First-principles data

At the optB86b-vdW level, Ru<sub>2</sub>CoAl<sub>4</sub> [R-3m] shows a density of states within about 0.2 eV of the Fermi level of 0.519 states/eV per atom.
At the SG4 level, BaAuSn [Pmmm] shows a density of states within about 0.2 eV of the Fermi level of 0.657 states/eV per atom and an energy relative to the P-6m2 structure of 49.06 meV/atom.
At the vdW-DF-cx level, Mn<sub>5</sub>Ir<sub>4</sub> [I4/mmm] (remark: not the ground state; doubtful) shows a density of states within about 0.2 eV of the Fermi level of 0.876 states/eV per atom, a spin polarisation near the Fermi level of 13.99 % and a largest spin moment on one atom of 2.390 μB.
At the GGA-PBEsol level, Pt<sub>2</sub>Pb<sub>3</sub>Se<sub>3</sub>Te<sub>2</sub> [R-3m] shows a density of states within about 0.2 eV of the Fermi level of 0.502 states/eV per atom.
At the MVS level, La<sub>3</sub>ZnO [Pm-3m] shows a density of states within about 0.2 eV of the Fermi level of 0.675 states/eV per atom.
At the r²SCAN level, KCu<sub>4</sub>S<sub>3</sub> [P4/mmm] (-2% biaxial strain in the (001) plane) shows a density of states within about 0.2 eV of the Fermi level of 0.440 states/eV per atom.
At the GGA-PBEsol level, MnGaAl<sub>3</sub> [Imma] shows a density of states within about 0.2 eV of the Fermi level of 0.430 states/eV per atom, a spin polarisation near the Fermi level of -2.53 % and a largest spin moment on one atom of 0.651 μB.
At the r²SCAN level, ScCo [Cmcm] (on the lattice of YCo) shows a density of states within about 0.2 eV of the Fermi level of 0.957 states/eV per atom, a spin polarisation near the Fermi level of -43.98 % and a largest spin moment on one atom of 1.446 μB.